Simulation summary

Molybdenum replacing indium (Mo(In)) in zincblende InP (F-43m, cubic) (site fraction 1/16) was studied in PBEsol (remark: doubtful: a missing or small moment may come from starting with too little spin, or none), where its net μ_spin per cell equals 1 μ_B and its maximum atom-resolved spin moment equals 0.519 μ_B. Within PBEsol, ScIn2Ga2N5 (Cm) (remark: doubtful) is found to have a total (electronic + ionic) dielectric constant of 12.4.